First-principles data

Li2RhAl [No. 216] (r2SCAN-relaxed structure) was studied in r2SCAN + Boltzmann transport with a constant mean free path (remark: not checked against measurements), where its three-axis-averaged transverse orbital Δρ/ρ(0) at Bℓ = 100 T nm (ℓ the mean free path) equals 0.66 %, its three-axis-averaged transverse orbital Δρ/ρ(0) at Bℓ = 1000 T nm (ℓ the mean free path) equals 22 %, its orbital magnetoresistance with field parallel to current (average of three axes, B times mean free path = 100 T nm) equals 0.22 % and its orbital magnetoresistance with field parallel to current (average of three axes, B times mean free path = 1000 T nm) equals 5.2 %.
Within HSE06 + Boltzmann transport with a constant mean free path, Zr5AlSb3 [No. 193] (r2SCAN-relaxed structure) (remark: not checked against measurements) is found to have a three-axis-averaged transverse orbital Δρ/ρ(0) at Bℓ = 100 T nm (ℓ the mean free path) of 6.0 %, a three-axis-averaged transverse orbital Δρ/ρ(0) at Bℓ = 1000 T nm (ℓ the mean free path) of 120 %, an orbital magnetoresistance with field parallel to current (average of three axes, B times mean free path = 100 T nm) of 3.1 % and an orbital magnetoresistance with field parallel to current (average of three axes, B times mean free path = 1000 T nm) of 28 %.
Within r2SCAN + Boltzmann transport with a constant mean free path, CaGa4 [No. 139] (r2SCAN-relaxed structure) (remark: not checked against measurements) is found to have a three-axis-averaged transverse orbital Δρ/ρ(0) at Bℓ = 100 T nm (ℓ the mean free path) of 4.2 %, a three-axis-averaged transverse orbital Δρ/ρ(0) at Bℓ = 1000 T nm (ℓ the mean free path) of 72 %, an orbital magnetoresistance with field parallel to current (average of three axes, B times mean free path = 100 T nm) of 2.5 % and an orbital magnetoresistance with field parallel to current (average of three axes, B times mean free path = 1000 T nm) of 31 %.
Within HSE06 + Boltzmann transport with a constant mean free path, LaPd2Ga2 [No. 129] (r2SCAN-relaxed structure) (remark: not checked against measurements; a lower, magnetic state may exist) is found to have a three-axis-averaged transverse orbital Δρ/ρ(0) at Bℓ = 100 T nm (ℓ the mean free path) of 3.1 %, a three-axis-averaged transverse orbital Δρ/ρ(0) at Bℓ = 1000 T nm (ℓ the mean free path) of 74 %, an orbital magnetoresistance with field parallel to current (average of three axes, B times mean free path = 100 T nm) of 1.5 % and an orbital magnetoresistance with field parallel to current (average of three axes, B times mean free path = 1000 T nm) of 24 %.